Calculations on rhombohedral SrCeN₂ in R3̄m, no. 166 with r²SCAN+rVV10 yield a mass per unit volume of 6.25 g/cc, an energy relative to the most stable decomposition products of -119 meV/atom and an atomization energy per atom of 5.43 eV per atom.

With r²SCAN+rVV10, we obtain for tetragonal Ni₆SnTeSe in I4mm, no. 107 a mass per unit volume of 8.81 g/cc, an energy relative to the most stable decomposition products of 16 meV/atom, an atomization energy per atom of 4.44 eV per atom and a density of states at the Fermi level of 0.55 per eV per atom.

Calculations on rhombohedral Bi₆IrO₁₂ in R3̄, no. 148 with r2SCAN meta-GGA yield a mass per unit volume of 9.44 g/cc, an energy relative to the most stable decomposition products of 17 meV/atom and an atomization energy per atom of 4.07 eV per atom.

In experiments on AlN (P63mc), the density is 3.26 g/cm³ (wurtzite, 300 K). With DFT (PBEsol), we obtain for wurtzite aluminum nitride a mass per unit volume of 3.25 g/cc and an energy relative to the most stable decomposition products of -1464 meV/atom.